Calculated properties

HISS predicts that regular O atom near the a-HfO2/a-InGaZnO4 interface (6.5 Å into the amorphous InGaZnO4 from interface 2, total charge +1, reaction: O-H → H on another O, sought towards the channel's middle) (remark: one path at one site in one model; not checked against measurements) has an E_a (forward) of 0.41 eV, a backward barrier of 0.91 eV and an E_FS − E_IS of -0.49 eV.

transition-state theory on rev-vdW-DF2//r²SCAN+rVV10 predicts that methoxo(methyl)bis(methylcyclopentadienyl)hafnium adsorbed on a full inhibitor layer of 3-hexyne (bound by hexyne → C6H9* + ½ H2; 3.4 per nm²), less one molecule per cell, on bare W(110) (1.48 nm² cell, gas at 10 Pa) (remark: not checked against measurements; with estimated vibrations) has a log10(equilibrium coverage) of the molecularly adsorbed species at 250 °C, as a fraction of sites and with reactions neglected of -7.8.

RPBE gives Hf_Si–V_Si defect complex in HfSi2 in Cmcm (remark: the same calculation in r2SCAN missed its lab check on diffusion in compounds) an E_f,eff (300 °C, stoichiometric composition) of 3.62 eV.

transition-state theory on rev-vdW-DF2//r²SCAN+rVV10 (no better than guessing on published processes) predicts that the initial uptake of bis(cyclopentadienyl)dihydridomolybdenum after the inhibitor bis(dimethylamino)dimethylsilane (100 Pa; a layer with a one-molecule gap in each cell wherever it stays) on bare TiN(100) surface versus an amorphous SiO2 surface with 4.1 OH per nm² (precursor at 10 Pa) (remark: this method missed its lab check on sticking probabilities; first steps on ideal surfaces, not a film's selectivity; one patch of a glass that a learned potential made; the slab has a lower form; this approach missed its lab check on selectivity; uptake on SiO2 is rough; uptake on TiN(100) may be too high) has a log₁₀ of the uptake-rate ratio of TiN(100) to SiO2 at 150 °C of 28.3 and a log₁₀ of the uptake-rate ratio of TiN(100) to SiO2 at 250 °C of 23.6.